DFT results

Within M05, orthorhombic K₃AgH₄ (Imm2, no. 44) is found to have a strong optical absorption onset E_onset at 10 μm⁻¹ of 4.375 eV, a R at 589 nm of 8.619 %, an index of refraction n for 589 nm light of 1.831, an Im(ñ) at 589 nm of 0.000, an index of refraction n for 193 nm light of 1.587 and an Im(ñ) at 193 nm of 1.082.

A (110)-oriented surface of cubic Li₂ZnSi (F4̄3m, no. 216) (6.3 Å film) was studied in hybrid DFT (HSE06) (remark: doubtful), where its vacuum work function equals 2.90 eV.

A neutral chlorine vacancy (V_Cl) (site 3 of 3) in triclinic KMnCl₃ (P1̄, no. 2) (30-atom cell) was studied in DFT (r2SCAN) (remark: doubtful: the run may have ended in a false, metastable or unconverged electronic or spin state), where its average nearest-neighbor outward relaxation at the defect site equals 0.437 Å and its maximum change in position of a host atom equals 0.452 Å.

triclinic Sb₂SnTe₅ (P1, no. 1) was studied in SCAN0, where its calculated E_g equals 1.88 eV.

A (010)-oriented surface of rhombohedral Cd₄HgSe₂Te₃ (R3m, no. 160) (6.7 Å film) was studied in HSEsol (remark: doubtful: it includes the strain energy of another functional's geometry), where its E_surf equals 0.29 J/m2.

A neutral aluminum vacancy (V_Al) in C15 PuAl₂ (24-atom cell) was studied in DFT (PBEsol) (remark: doubtful), where its net spin magnetic moment per cell equals 0.000 μB and its highest spin moment of any atom equals 4.596 μB.

Antimony replacing zinc (Sb_Zn) (site 2 of 3) in 6H-ZnS (1 in 18) was studied in hybrid DFT (HSE06), where its calculated widest gap in the density of states around E_F equals 1.364 eV, its calculated gap between the highest occupied and lowest unoccupied levels equals 1.364 eV, its net spin magnetic moment per cell equals 1 μB and its highest spin moment of any atom equals 0.359 μB. Measurements on undoped ZnS (6H, P63mc) find a band gap of 3.84 eV.

Within optB88-vdW, a (100)-oriented surface of orthorhombic PdAu (Pmma, no. 51) (4.7 Å film) is found to have a calculated E_g of 0.00 eV.